r2SCAN+rVV10 with HSE06 band edges run on zinc-blende AlSb (110) covered by cubic LaAlO3 (110) finished: valence offset (film less substrate) = -3.52 eV, conduction offset (film less substrate) = -0.206 eV
HSE06+SOC run on MgSe/MgS on Zn0.5Mg0.5Se(001) finished: electron barrier from the first layer into the second = 0.130 eV, hole barrier from the first layer into the second = 0.689 eV, calculated first layer's gap = 3.54 eV, calculated second layer's gap = 4.36 eV
r2SCAN run on AlTc on amorphous HfO2 (remark: a learned potential made the glass) finished: work function of the parted electrode = 4.18 eV, unrelaxed work of separation = 2.35 J/m²
r2SCAN+rVV10 with HSE06 band edges run on sulvanite-type Cu3VSe4 (110) covered by orthorhombic InS (100) finished: valence offset (film less substrate) = -0.981 eV, conduction offset (film less substrate) = -0.790 eV
r2SCAN+rVV10 run on film of fcc Au (110) on cation-ordered rock-salt Li3NbO4 (110), lattice match 2 (remark: this method failed a lab check: work of separation) finished: work of separation = 0.779 J/m²
r2SCAN+rVV10 run on film of cubic GaSb (110) on rhombohedral SrCN2 (11-20) finished: work of separation = 0.695 J/m², shortest distance across = 2.03 Å, interface dipole = 2.25 eV
r2SCAN+rVV10 run on film of orthorhombic Nb3B4 (001) on fcc Al (111), lattice match 3 finished: work of separation = 3.58 J/m², shortest distance across = 2.51 Å, contact potential = -0.0224 eV
r2SCAN+rVV10 run on SrAs2O6 [P-31m] finished: shear modulus = 67 GPa, Young's modulus = 172 GPa
r2SCAN+rVV10 run on film of hexagonal LiO (11-20) on cubic GaP (110) finished: work of separation = 0.754 J/m², shortest distance across = 1.99 Å, interface dipole = -1.00 eV
r2SCAN+rVV10 run on film of tetragonal Sn (110) on orthorhombic InS (010) (remark: this method failed a lab check: work of separation) finished: work of separation = 0.869 J/m²
a dielectric-dependent hybrid+SOC run on interface of KTaO3 with Sr0.5Ca0.5Sn0.25Ti0.75O3, (001) orientation, at the in-plane lattice constant of K0.5Ag0.5TaO3 finished: hole barrier from the first layer into the second = -0.0637 eV, calculated first layer's gap = 3.81 eV, calculated second layer's gap = 3.94 eV
r2SCAN+rVV10 with HSE06 band edges run on P4mm BaTiO3(210) on R-3m RbHoSe2(10-14) (remark: 4f levels left out) finished: valence offset (film less substrate) = -1.66 eV, conduction offset (film less substrate) = -0.941 eV